| formula | method | remark | result |
|---|---|---|---|
| Tc(10-11) on a HfO2(010) (Pbca) substrate | r2SCAN+rVV10 | this method failed a lab check: work of separation | ideal work of separation 2.28 J/m^2 |
| AlN(10-10) on a SiSe2(010) substrate | r2SCAN+rVV10 | - | ideal work of separation 0.402 J/m^2; shortest nearest-neighbor distance across the interface 2.70 Å; potential step due to the interface dipole 0.875 eV |
| Fm-3m RbH(110) on I-42d CuGaS2(110) | r2SCAN+rVV10 | - | ideal work of separation 1.11 J/m^2; shortest nearest-neighbor distance across the interface 1.57 Å; potential step due to the interface dipole -2.66 eV |
| HgCdTe2(100) [zincblende (110)] on an orthorhombic SrZrO3(001) substrate | r2SCAN+rVV10 | - | ideal work of separation 0.678 J/m^2; shortest nearest-neighbor distance across the interface 2.20 Å; potential step due to the interface dipole 0.520 eV |